Calculated properties

With DFT (r2SCAN), we obtain for NaFrSO4 [P2_1/m, #11] an electron density-of-states effective mass of 0.45 mₑ, an effective density of states in the conduction band at 300 K of 7.6e+18 cm^-3, an energy difference between the first and second conduction bands of 1.33 eV, a hole effective mass mh* of 12 mₑ, an effective hole mass for density of states calculations of 16 mₑ and a hole effective density of states (Nv) at 300 K of 1.5e+21 cm^-3.
With DFT (r2SCAN), we obtain for NaAgF5 [C2/c] an Ag 4d projected DOS at the Fermi level (states/eV per Ag atom) of 0.15 and a F 2p projected DOS at the Fermi level (states/eV per F atom) of 0.039.